Task: estimate the r2SCAN+rVV10 result for NaOH·H2O (#61).
Answer: shear modulus 14.3 GPa, Young's modulus 37.1 GPa, Poisson ratio 0.29, density 1.89 g/cm³, hydrostatic bulk modulus 28.3 GPa and universal anisotropy index 1.6
Measurements on it find a density of 1.72 g/cm³ (orthorhombic).

Task: estimate the DFT-r2SCAN result for MgSc2HfO6 (R3).
Answer: shear modulus 85.2 GPa, Young's modulus 220 GPa, Poisson ratio 0.29, density 5.58 g/cm³, hydrostatic bulk modulus 173 GPa and universal anisotropy index 0.18

Task: estimate the DFT-r2SCAN result for Pd5Bi2Sb2 (C2/m).
Answer: shear modulus 16.2 GPa, Young's modulus 45.6 GPa, Poisson ratio 0.41, density 11.1 g/cm³, hydrostatic bulk modulus 80.8 GPa and universal anisotropy index 1.7

Task: estimate the DFT-r2SCAN result for Hf7S12 (#2).
Answer: shear modulus 41.3 GPa, Young's modulus 101 GPa, Poisson ratio 0.23, density 6.70 g/cm³, hydrostatic bulk modulus 59.3 GPa and universal anisotropy index 0.60

Q: What does DFT-r2SCAN give for CaSr2Zn2 (#127)?
A: The shear modulus is 10.4 GPa, the Young's modulus is 27.5 GPa, the Poisson ratio is 0.32, the density is 3.45 g/cm³, the hydrostatic bulk modulus is 25.0 GPa and the universal anisotropy index is 0.83.

Q: What does DFT-r2SCAN give for BaScO2F (P4/mmm)?
A: The shear modulus is 80.2 GPa, the Young's modulus is 199 GPa, the Poisson ratio is 0.24, the density is 5.37 g/cm³, the hydrostatic bulk modulus is 128 GPa and the universal anisotropy index is 0.16.

Task: estimate the r2SCAN+rVV10 result for Sr2Sn(Se4)(OH)6·6H2O (#2).
Answer: shear modulus 13.9 GPa, Young's modulus 36.9 GPa, Poisson ratio 0.32, density 3.33 g/cm³, hydrostatic bulk modulus 34.0 GPa and universal anisotropy index 2.1

Task: estimate the DFT-r2SCAN result for Ag2FeSe8Sn3 (#166).
Answer: shear modulus 19.9 GPa, Young's modulus 53.7 GPa, Poisson ratio 0.35, density 5.94 g/cm³, hydrostatic bulk modulus 58.8 GPa and universal anisotropy index 1.3

Task: estimate the DFT-r2SCAN result for Ir3Ti5 (#123).
Answer: shear modulus 75.6 GPa, Young's modulus 202 GPa, Poisson ratio 0.33, density 11.2 g/cm³, hydrostatic bulk modulus 200 GPa and universal anisotropy index 1.4

Q: What does DFT-r2SCAN give for AlCuMg3PtY3 (#174)?
A: The shear modulus is 29.6 GPa, the Young's modulus is 77.4 GPa, the Poisson ratio is 0.31, the density is 5.19 g/cm³, the hydrostatic bulk modulus is 66.8 GPa and the universal anisotropy index is 1.4.

Task: estimate the DFT-r2SCAN result for O3Rb3SV (#11).
Answer: shear modulus 14.4 GPa, Young's modulus 36.3 GPa, Poisson ratio 0.26, density 3.51 g/cm³, hydrostatic bulk modulus 23.5 GPa and universal anisotropy index 0.44

Task: estimate the DFT-r2SCAN result for Ni8RuTe8 (#225).
Answer: shear modulus 46.1 GPa, Young's modulus 119 GPa, Poisson ratio 0.30, density 7.68 g/cm³, hydrostatic bulk modulus 97.5 GPa and universal anisotropy index 0.06

Task: estimate the DFT-r2SCAN result for Bi6O19Sr4 (#197).
Answer: shear modulus 30.9 GPa, Young's modulus 78.0 GPa, Poisson ratio 0.26, density 6.91 g/cm³, hydrostatic bulk modulus 54.5 GPa and universal anisotropy index 1.7

Task: estimate the r2SCAN+U result for AgF6NiY (#163).
Answer: shear modulus 14.1 GPa, Young's modulus 38.5 GPa, Poisson ratio 0.37, density 4.58 g/cm³, hydrostatic bulk modulus 37.7 GPa and universal anisotropy index 1.6

Task: estimate the DFT-r2SCAN result for KCrS2 (R-3m).
Answer: shear modulus 39.3 GPa, Young's modulus 97.2 GPa, Poisson ratio 0.24, density 3.16 g/cm³, hydrostatic bulk modulus 61.2 GPa and universal anisotropy index 0.68

Q: What does r2SCAN+rVV10 give for C17H14CuN5S (#2)?
A: The shear modulus is 5.2 GPa, the Young's modulus is 14.0 GPa, the Poisson ratio is 0.34, the density is 1.62 g/cm³, the hydrostatic bulk modulus is 12.7 GPa and the universal anisotropy index is 3.9.

Q: What does r2SCAN+rVV10 give for C14H6BiClN2O4 (#2)?
A: The shear modulus is 6.8 GPa, the Young's modulus is 17.9 GPa, the Poisson ratio is 0.32, the density is 2.73 g/cm³, the hydrostatic bulk modulus is 14.9 GPa and the universal anisotropy index is 5.8.

Q: What does r2SCAN+rVV10 give for IrWTe4 (Cm)?
A: The shear modulus is 23.2 GPa, the Young's modulus is 58.0 GPa, the Poisson ratio is 0.25, the density is 9.26 g/cm³, the hydrostatic bulk modulus is 31.6 GPa and the universal anisotropy index is 3.9.

Task: estimate the r2SCAN+U result for ZnMn(CO3)2 (R-3).
Answer: shear modulus 52.3 GPa, Young's modulus 137 GPa, Poisson ratio 0.31, density 4.06 g/cm³, hydrostatic bulk modulus 118 GPa and universal anisotropy index 0.67

Q: What does r2SCAN+U give for CaO6V4 (#11)?
A: The shear modulus is 85.4 GPa, the Young's modulus is 220 GPa, the Poisson ratio is 0.29, the density is 4.90 g/cm³, the hydrostatic bulk modulus is 174 GPa and the universal anisotropy index is 0.16.

Task: estimate the r2SCAN+rVV10 result for C24H32FeN8O4 (P-1).
Answer: shear modulus 6.9 GPa, Young's modulus 18.6 GPa, Poisson ratio 0.35, density 1.40 g/cm³, hydrostatic bulk modulus 15.6 GPa and universal anisotropy index 5.1

Q: What does DFT-r2SCAN give for CaPPt3 (#129)?
A: The shear modulus is 61.4 GPa, the Young's modulus is 163 GPa, the Poisson ratio is 0.32, the density is 12.4 g/cm³, the hydrostatic bulk modulus is 152 GPa and the universal anisotropy index is 0.14.

Q: What does DFT-r2SCAN give for Cu7Si (#225)?
A: The shear modulus is 55.0 GPa, the Young's modulus is 149 GPa, the Poisson ratio is 0.35, the density is 8.53 g/cm³, the hydrostatic bulk modulus is 167 GPa and the universal anisotropy index is 2.3.

Q: What does DFT-r2SCAN give for Cu2GeS3 (#43)?
A: The shear modulus is 36.6 GPa, the Young's modulus is 95.7 GPa, the Poisson ratio is 0.31, the density is 4.48 g/cm³, the hydrostatic bulk modulus is 82.1 GPa and the universal anisotropy index is 0.77.
Experiment gives Cu2GeS3 (high-temperature, F-43m) a density of 4.45 g/cm³.

Q: What does r2SCAN+rVV10 give for C13H10Cl2O3S (#2)?
A: The shear modulus is 4.6 GPa, the Young's modulus is 12.2 GPa, the Poisson ratio is 0.33, the density is 1.66 g/cm³, the hydrostatic bulk modulus is 11.2 GPa and the universal anisotropy index is 1.6.

Task: estimate the DFT-r2SCAN result for Nb3AuC2 (P63/mmc).
Answer: shear modulus 93.5 GPa, Young's modulus 246 GPa, Poisson ratio 0.32, density 9.99 g/cm³, hydrostatic bulk modulus 226 GPa and universal anisotropy index 0.23

Q: What does DFT-r2SCAN give for Ba3Ca3Ag4 (Amm2)?
A: The shear modulus is 9.9 GPa, the Young's modulus is 26.2 GPa, the Poisson ratio is 0.32, the density is 4.60 g/cm³, the hydrostatic bulk modulus is 24.2 GPa and the universal anisotropy index is 1.2.

Task: estimate the DFT-r2SCAN result for Mg2Ni2Sr (#139).
Answer: shear modulus 27.6 GPa, Young's modulus 71.1 GPa, Poisson ratio 0.29, density 4.17 g/cm³, hydrostatic bulk modulus 56.0 GPa and universal anisotropy index 0.15

Task: estimate the r2SCAN+rVV10 result for La2MgNSr (#123).
Answer: shear modulus 28.5 GPa, Young's modulus 71.7 GPa, Poisson ratio 0.26, density 4.71 g/cm³, hydrostatic bulk modulus 48.7 GPa and universal anisotropy index 0.22

Task: estimate the DFT-r2SCAN result for Mg2Sc2Zn (#139).
Answer: shear modulus 32.1 GPa, Young's modulus 80.7 GPa, Poisson ratio 0.26, density 3.18 g/cm³, hydrostatic bulk modulus 55.1 GPa and universal anisotropy index 3.7

Q: What does r2SCAN+U give for K2Fe(SO4)2·2H2O (#2)?
A: The shear modulus is 17.5 GPa, the Young's modulus is 45.7 GPa, the Poisson ratio is 0.30, the density is 2.71 g/cm³, the hydrostatic bulk modulus is 36.7 GPa and the universal anisotropy index is 1.1.

Task: estimate the r2SCAN+U result for FeVO3 (P21/c).
Answer: shear modulus 59.1 GPa, Young's modulus 158 GPa, Poisson ratio 0.34, density 4.81 g/cm³, hydrostatic bulk modulus 160 GPa and universal anisotropy index 0.89